Computed values

- Ac2O2(O2) (C2/m): HSE06 hybrid DFT computed smallest direct gap 5.31 eV, computed E_gap with SO coupling 4.97 eV, computed smallest direct gap including spin–orbit coupling (SOC) 5.24 eV
- Mn2AlO4 (Pnma): HSE06 hybrid DFT computed smallest direct gap 1.87 eV
- K₂ZnSnBr₆ (R3): HSE06 hybrid DFT computed smallest direct gap 3.50 eV, computed E_gap with SO coupling 3.42 eV, computed smallest direct gap including spin–orbit coupling (SOC) 3.46 eV
- CeGdO₂Te (I4mm): HSE06 hybrid DFT computed smallest direct gap 2.45 eV
- RbGaGeS4 (P21): r²SCAN+rVV10 computed smallest direct gap 2.93 eV
- RaMn₃(PO₄)₃ (Imma): r²SCAN+U computed smallest direct gap 0.26 eV, computed E_gap with SO coupling 0.26 eV
- U2O2IBr (P4mm): HSE06 hybrid DFT computed smallest direct gap 2.17 eV
- CrTiV₂O₆ (R3): HSE06 hybrid DFT computed smallest direct gap 1.62 eV
- RbTlSe₃ (Cmc2₁): HSE06 hybrid DFT computed smallest direct gap 1.23 eV, computed E_gap with SO coupling 1.19 eV, computed smallest direct gap including spin–orbit coupling (SOC) 1.20 eV
- C16H15N3O (P-1): HSE06 hybrid DFT computed smallest direct gap 3.51 eV, computed E_gap with SO coupling 3.50 eV
- AgCuAsO4 (I-4): r2SCAN meta-GGA computed smallest direct gap 0.98 eV
- NaLi2IrCl8 (P-1): HSE06 hybrid DFT computed smallest direct gap 0.61 eV
- C28H28Cl2Sn2 (P-1): HSE06 hybrid DFT computed smallest direct gap 4.87 eV, computed E_gap with SO coupling 4.87 eV, computed smallest direct gap including spin–orbit coupling (SOC) 4.87 eV
- PbCdO3 (Pnma): HSE06 hybrid DFT computed smallest direct gap 0.80 eV, computed E_gap with SO coupling 0.79 eV, computed smallest direct gap including spin–orbit coupling (SOC) 0.79 eV
- YPSe₂S₂ (P-1): HSE06 hybrid DFT computed smallest direct gap 2.51 eV, computed E_gap with SO coupling 2.43 eV
- CsOsF8 (P4/nmm): HSE06 hybrid DFT computed smallest direct gap 2.89 eV
- C₁₀H₁₆O (P2₁): r²SCAN+rVV10 computed smallest direct gap 4.15 eV
- Ba₂Bi₂O₅ (P2₁/c): GW (G0W0 from r²SCAN) computed smallest direct gap 3.43 eV, VBM quasiparticle weight Z 0.76, quasiparticle renormalization factor Z at the CBM 0.81, computed E_gap with SO coupling 3.23 eV, computed smallest direct gap including spin–orbit coupling (SOC) 3.29 eV
- Li2LaPrO2Te2 (P4mm): HSE06 hybrid DFT (remark: 4f levels left out) computed smallest direct gap 3.05 eV, computed E_gap with SO coupling 2.48 eV, computed smallest direct gap including spin–orbit coupling (SOC) 2.79 eV
- CaBi₃O(PO₄)₃ (P2₁/m): HSE06 hybrid DFT computed smallest direct gap 3.30 eV, computed E_gap with SO coupling 2.87 eV, computed smallest direct gap including spin–orbit coupling (SOC) 2.92 eV
- Ca₃Ga₂As₄ (C2/c): HSE06 hybrid DFT computed smallest direct gap 1.36 eV, computed E_gap with SO coupling 1.20 eV
- C₃₈H₃₈O₄ (P-1): HSE06 hybrid DFT computed smallest direct gap 4.02 eV, computed E_gap with SO coupling 3.85 eV
- LiAmVF₆ (P-31c): HSE06 hybrid DFT computed smallest direct gap 0.65 eV
- Cu3MgScSe4 (P-43m): r2SCAN meta-GGA computed smallest direct gap 1.57 eV